Computed values

Task: estimate the LDA result for a (100)-oriented Pb2SSe surface in P4/nmm (film 8.6 angstroms in thickness).
Answer: conduction band minimum below the vacuum level 3.75 eV

Task: estimate the PBE result for the (010) surface of FeAsCl in Pmn21 (22.9 Å film) (remark: doubtful).
Answer: conduction band minimum below the vacuum level 4.63 eV

Q: What does revPBE give for a Hg-for-Zn substitution (HgZn) in Al3Zn2 in C2/m (1/14 substitution)?
A: The density of states N(E) averaged over approximately EF ± 0.4 eV is 0.343 states/eV per atom.

Task: estimate the PBEsol result for a (111)-oriented cerium hexaboride surface in Pm-3m (film 7.1 angstroms in thickness) (remark: doubtful).
Answer: density of states N(E) averaged over approximately EF ± 0.2 eV 0.681 states/eV per atom and spin polarisation of the electronic states near the Fermi level 62.66 %

Task: estimate the PET-OMat-S+D3(BJ) (machine-learned potential) result for B substituting for Si in Ge3Si3N8 in R3 (1 in 6).
Answer: substitution energy 2.60 eV

Task: estimate the PBE+D3(BJ) result for a neutral Se-site vacancy (VSe) (site 1 of 4) in SnSSe in P3m1 (36-site supercell).
Answer: mean radial displacement of the defect's first coordination shell (positive outward) 0.056 Å and displacement d_max of the most displaced host atom 0.584 Å

Q: What does LDA give for ScNaCs2F6 in P4/mmm?
A: The theoretical E_gap is 4.76 eV.

Q: What does LDA give for an In-for-W substitution (InW) in WNbSe4 in P-6m2 (1/4 substitution) (remark: doubtful)?
A: The density of states N(E) averaged over approximately EF ± 0.4 eV is 0.659 states/eV per atom.

Task: estimate the PBE+D3(BJ) result for rhombohedral indium monoselenide.
Answer: lattice parameter along the a axis 4.033 Å, unit-cell parameter c 24.86 Å, mass density 5.512 g cm⁻³, mean distance to the closest neighbouring atom 2.659 Å and mean spacing of neighbouring layers 8.288 Å
When it is measured, a = 4.015 Å (rhombohedral) and the density is 5.59 g/cm³ (rhombohedral).

Q: What does PBEsol give for Sc5Al2N7 in I-4m2?
A: The lattice parameter along the a axis is 3.329 Å and the unit-cell parameter c is 33.12 Å.

Task: estimate the PBEsol result for a neutral Cd-site vacancy (VCd) in ZnCdSiO4 in I2_12_12_1 (28-site supercell).
Answer: mean radial displacement of the defect's first coordination shell (positive outward) 0.018 Å and displacement d_max of the most displaced host atom 0.158 Å

Q: What does PET-MAD-S 1.6 (machine-learned potential) give for La2SSe2 in P-6m2?
A: The single-crystal elastic constant C44 is 8.19 GPa.

Task: estimate the PBEsol+D3 result for the (100) surface of Al2Cu in C2/m (6.7 Å film).
Answer: WF 4.29 eV

Q: What does r2SCAN+D4 give for Sb6SeTe8 in Cm?
A: The theoretical maximum gap around the Fermi energy is 0.353 eV and the theoretical HOMO-LUMO energy gap ΔEHL is 0.353 eV.

Q: What does r²SCAN give for a (010)-oriented titanium monosilicide surface in Cmmm (film 10.3 angstroms in thickness)?
A: The mean distance to the closest neighbouring atom is 2.630 Å, the geometric slab thickness excluding atomic radii is 8.489 Å and the minimum interatomic distance is 2.629 Å.

Task: estimate the PBEsol result for PtPdSiGe in Pmc2_1.
Answer: average distance between Si and its 6 nearest neighbours 2.537 Å

Task: estimate the r²SCAN result for a (100)-oriented NiCoFe2 surface in Imm2 (film 6.2 angstroms in thickness).
Answer: density of states N(E) averaged over approximately EF ± 0.2 eV 0.705 states/eV per atom, spin polarisation of the electronic states near the Fermi level -56.52 % and max. atomic spin moment ms 3.128 Bohr magnetons

Task: estimate the PBE result for Ga5AlP5N in Cm.
Answer: E_form -0.43 eV/atom

Q: What does PBEsol give for Ge9Si in R3m?
A: The lattice parameter along the a axis is 3.996 Å and the unit-cell parameter c is 48.80 Å.

Q: What does rVV10 give for an atomically thin sheet of GeCr2SiTe6 in R3 (1 monolayer)?
A: The cleavage energy is 0.37 J m⁻².

Q: What does r²SCAN give for GaAlInSbAs2 in C2?
A: The average distance between Al and its 4 nearest neighbours is 2.533 Å and the average distance between Ga and its 4 nearest neighbours is 2.535 Å.

Q: What does LDA give for a (11-20)-oriented HgCdSSe surface in P3m1 (film 4.2 angstroms in thickness)?
A: The conduction band minimum below the vacuum level is 4.02 eV.

Q: What does optB88-vdW give for a Nb-for-Sc substitution (NbSc) in ScSrB4C4 in P4/m (1/4 substitution)?
A: The density of states N(E) averaged over approximately EF ± 0.4 eV is 0.105 states/eV per atom.

Task: estimate the LDA result for a (11-20)-oriented Al2InSb3 surface in P3m1 (film 8.8 angstroms in thickness).
Answer: surface energy γ 0.61 J m⁻²

Task: estimate the PET-MAD-S 1.6+D3(BJ) (machine-learned potential) result for Na6SbBi in P-6m2.
Answer: E_form -0.56 eV/atom

Q: What does PBE give for a (11-20)-oriented AlCuAg2 surface in P3m1 (film 4.2 angstroms in thickness) (remark: doubtful)?
A: The density of states N(E) averaged over approximately EF ± 0.2 eV is 0.495 states/eV per atom.

Q: What does PET-OMat-S (machine-learned potential) give for In2Sc2YN5 in R3m?
A: The Voigt–Reuss–Hill shear modulus is 94.92 GPa, the Young's modulus E in the Hill approximation is 240.0 GPa, the single-crystal elastic constant C11 is 332.0 GPa, the single-crystal elastic constant C12 is 106.1 GPa, the single-crystal elastic constant C13 is 84.05 GPa and the single-crystal elastic constant C33 is 317.3 GPa.

Task: estimate the PBE result for a neutral Cd-on-Mg antisite defect (CdMg) in CdMg3Te4 in P-43m (32-atom cell, chemical potentials of the pure elements).
Answer: formation enthalpy 0.85 eV

Q: What does PBE give for a thin (100)-oriented layer of NiPt2Te3 (about 8 Å thick, orientation given in the ordered crystal's axes, with selenium in place of the outermost tellurium)?
A: The density of states N(E) averaged over approximately EF ± 0.2 eV is 0.443 states/eV per atom.

Q: What does HSE06@PBE give for the (110) surface of LiInO2 in I41/amd (6.1 Å film)?
A: The theoretical Eg (direct) is 3.116 eV.

Task: estimate the LDA result for ScInN2 in C2/m (remark: without LO-TO splitting).
Answer: top zone-centre optical mode 598 1/cm

Task: estimate the PBE result for a (010)-oriented GaAlSc4N6 surface in C2/m (film 13.8 angstroms in thickness).
Answer: theoretical E_gap 0.64 eV